Task: estimate the ωB97X-D3(BJ) result for gaseous SiBr3NHN(CH3)2.
Answer: total dipole moment 3.38 D

Task: estimate the HSE06+D3(BJ)//r²SCAN+rVV10 result for a 6-atom Bi cluster on monolayer 1T-SnS2 (lowest form found, unreacted with the surface) (remark: the same calculation in r2SCAN+rVV10 missed its lab check; the intact adatom is only metastable).
Answer: energy gain per atom on clustering of isolated adatoms (positive if clustering is favourable) 1.59 eV

Q: What does r²SCAN-D4//ωB97X-D3(BJ) give for an intermediate of the gas-phase protolysis PtF6 + CH3CH2OH → Pt(CH3CH2O)F5 + HF (triplet, whose only reacting bonds are the old Pt-F and the new H-F) (remark: not checked against measurements; strong spin-orbit coupling is left out)?
A: The relative enthalpy at 298 K (vs. separated reactants) is -12.9 kJ mol⁻¹.

Q: What does HSE06//r²SCAN+rVV10 give for SrO-terminated tetragonal SrTiO$_3$(001), hydroxylated and reconstructed, with bridging OH (two Sr each) and lattice OH, plus 1.7 adsorbed HCl per nm² (1.21 nm² supercell) (remark: a rebuilt layer, which a real surface needn't reach)?
A: The highest occupied energy level in the top half of the slab with respect to vacuum is -6.59 eV and the vacuum-referenced CBM projected on the upper half of the slab is -2.84 eV.

Task: estimate the HSE06 on r²SCAN+rVV10 geometries result for planar-constrained hexagonal h-AlN with 12.5% of the cations replaced by Ga and 12.5% by Gd (no applied stress, one SQS realization with cell contents Al$_{36}$Ga$_6$Gd$_6$N$_{48}$) (remark: this method missed its lab check; 4f levels left out).
Answer: calculated bandgap energy (counting any defect levels) 3.38 eV

Task: estimate the r2SCAN meta-GGA result for S diffusing interstitially in ScAl in Pm$\bar{3}$m (S adjacent to 3 Al and 2 Sc at the highest saddle of the three-dimensional diffusion path, with host Al shifted out of lattice positions).
Answer: lower local-mode energy ħω_⊥ of sulfur transverse to the path (frozen host) 37 meV and higher vibrational energy ħω of S perpendicular to the migration path (host atoms fixed) 50 meV

Task: estimate the HSE06 hybrid DFT result for a defect pair of a vanadium-on-Si substitution and a Si vacancy in 4H-SiC (Si(h) and Si(k) sites, total magnetization 1 μ_B (q = 0) and 2 μ_B (q = -1)) (remark: the same atoms are lower as another defect; the spin is unsure; may be a broken-symmetry spin state; such values missed their lab check).
Answer: relaxation energy in charge state 0, from the equilibrium geometry of charge state -1 0.27 eV, S$_{HR}$ in charge state 0, from the geometry of charge state -1 4.0, effective mode energy in charge state 0, one-dimensional 0/-1 configuration coordinate 54 meV, relaxation energy in charge state -1, from the equilibrium geometry of charge state 0 0.26 eV, S$_{HR}$ in charge state -1, from the geometry of charge state 0 4.0 and effective mode energy in charge state -1, one-dimensional 0/-1 configuration coordinate 53 meV

Q: What does r²SCAN on r²SCAN+rVV10 geometries give for a Cl atom (in Cl4Ta; bonded to Ta; Cl-Ta 2.33 Å; one of 2 alike) of reacted TaCl5 (split into Cl4Ta (on O and Zn) and Cl (on Zn)) on hydroxylated wz-ZnO(0001) (5.6 μ-OH nm⁻²) (surface concentration Γ = 0.92 nm⁻²) (remark: the slab has an unscreened polarization field; other products may be lower)?
A: The Cl Bader charge (ground state) is -0.57 e, the Bader atomic charge q(Cl) in the core-hole final state, hole charge counted is 0.09 e, the core-hole-induced increase in the adsorbate's Bader electron count (overestimates CT) is 0.26 and the range of initial-state Cl 2p3/2 core-level shifts among like atoms (max − min) is 0.34 eV.